Calculated properties

r2SCAN+rVV10 predicts that CdFO2Sb [P21/m] has a lowest optical phonon at the zone centre (negative if imaginary) of 37.24 cm⁻¹.
DFT-PBEsol gives C4Si3Ti [P3m1] (2.5 GPa) a volume of 10.9 Å³/atom.
r2SCAN+rVV10 predicts that NbTiZn6Zr4 [I4/mmm] has a density of states within about 0.4 eV of the Fermi level of 0.585 states/eV per atom.
SCAN+rVV10 gives KGdPo2 [P63/mmc] a largest spin moment on one atom of 6.904 μB.
DFT-PBEsol gives GaIn2Si3Sr6 [C2] a volume of 30.1 Å³/atom.
r2SCAN+rVV10 predicts that Cu4MgSn [F-43m] ((001) plane strained biaxially by -1%) has a volume of 13.9 Å³/atom.
DFT-PBEsol predicts that TaIr2Ga [I4/mmm] has a formation energy of -0.58 eV/atom.
PET-MAD-S 1.6 (machine-learned potential) predicts that In2PSb [I-42d] has a volume of 29.9 Å³/atom.
r2SCAN+D3(BJ) predicts that Hg5S2Se2Te [R3m] has a calculated band gap of 0.00 eV.
HISS gives MgN6 [Fddd] (remark: doubtful: it relaxed to a cell whose proportions differ from the given one's by over 8%) a calculated band gap of 6.26 eV.
EAM (force field) predicts that Mo3Ni2 [C2/m] has a lowest optical phonon at the zone centre (negative if imaginary) of 94.16 cm⁻¹.
DFT-HSE06 predicts that NiPdSi2 [Pmn21] (fixed CoNiSi2 cell) has a calculated band gap of 0.00 eV.
DSH predicts that ordered Hg0.25Zn0.75S0.25Se0.75 [P3m1] has a calculated smallest direct gap of 1.565 eV.
DFT (LDA) gives Ca3O4Zn [Pm-3m] a transverse speed of sound in a polycrystal of 4.506 km/s and an elastic Debye temperature of 645.7 K.
DFT-PBEsol gives MnNbRu2 [P4/mmm] a lowest optical phonon at the zone centre (negative if imaginary) of 133.9 cm⁻¹.
DFT-r2SCAN gives AsLa2N [P4/mmm] a volume of 24.7 Å³/atom.